Simulation summary

- Al₃Nb in I4/mmm, dissolved Sn, chemical potentials bounded by the elemental phases or spontaneous vacancy formation, competing compounds not considered: PBEsol on r²SCAN geometries (remark: the same calculation in r2SCAN missed its lab check) equilibrium activation energy Q for diffusion via Al vacancies in the Nb-rich limit, measured from its lowest-energy site 2.27 eV, equilibrium activation energy for diffusion by the Al vacancy mechanism, relative to its most stable site (Al-rich limit) 2.84 eV
- Al₃Ru₂ in I4/mmm, dissolved Ca, chemical potentials bounded by the elemental phases or spontaneous vacancy formation, competing compounds not considered: RPBE on r²SCAN geometries (remark: the same calculation in r2SCAN missed its lab check; this route is in doubt) equilibrium activation energy Q for diffusion via Al vacancies in the Ru-rich limit, measured from its lowest-energy site 2.74 eV, equilibrium activation energy for diffusion by the Al vacancy mechanism, relative to its most stable site (Al-rich limit) 4.94 eV
- Al₂Pt in Fm3̄m, dissolved Mn, chemical potentials bounded by the elemental phases or spontaneous vacancy formation, competing compounds not considered: DFT-r2SCAN (remark: this method missed its lab check) equilibrium activation energy Q for diffusion via Al vacancies in the Pt-rich limit, measured from its lowest-energy site 2.05 eV, equilibrium activation energy for diffusion by the Al vacancy mechanism, relative to its most stable site (Al-rich limit) 3.83 eV
- RhAl in Pm-3m, dissolved Au, rich limits set by the pure elements or spontaneous vacancies, ignoring other compounds: PBEsol on r²SCAN geometries (remark: the same calculation in r2SCAN missed its lab check) equilibrium activation energy Q for diffusion via Al vacancies in the Rh-rich limit, measured from its lowest-energy site 2.84 eV, equilibrium activation energy for diffusion by the Al vacancy mechanism, relative to its most stable site (Al-rich limit) 6.56 eV
- Al₂Cu in I4/mcm, dissolved La, chemical potentials bounded by the elemental phases or spontaneous vacancy formation, competing compounds not considered: optB86b-vdW on r²SCAN geometries (remark: the same calculation in r2SCAN missed its lab check; this route is in doubt) equilibrium activation energy Q for diffusion via Al vacancies in the Cu-rich limit, measured from its lowest-energy site 1.60 eV, equilibrium activation energy for diffusion by the Al vacancy mechanism, relative to its most stable site (Al-rich limit) 1.84 eV
- TiAl3 in I4/mmm, dissolved Cr, rich limits set by the pure elements or spontaneous vacancies, ignoring other compounds: RPBE on r²SCAN geometries (remark: the same calculation in r2SCAN missed its lab check; this route is in doubt) equilibrium activation energy Q for diffusion via Al vacancies in the Ti-rich limit, measured from its lowest-energy site 2.48 eV, equilibrium activation energy for diffusion by the Al vacancy mechanism, relative to its most stable site (Al-rich limit) 4.74 eV
- AlRu in Pm3̄m, dissolved Bi, chemical potentials bounded by the elemental phases or spontaneous vacancy formation, competing compounds not considered: RPBE on r²SCAN geometries (remark: the same calculation in r2SCAN missed its lab check; this route is in doubt) equilibrium activation energy Q for diffusion via Al vacancies in the Ru-rich limit, measured from its lowest-energy site 4.85 eV, equilibrium activation energy for diffusion by the Al vacancy mechanism, relative to its most stable site (Al-rich limit) 7.61 eV
- Al₂Au in Fm3̄m, dissolved Zn, chemical potentials bounded by the elemental phases or spontaneous vacancy formation, competing compounds not considered: DFT-r2SCAN (remark: this method missed its lab check) equilibrium activation energy Q for diffusion via Al vacancies in the Au-rich limit, measured from its lowest-energy site 2.24 eV, equilibrium activation energy for diffusion by the Al vacancy mechanism, relative to its most stable site (Al-rich limit) 3.52 eV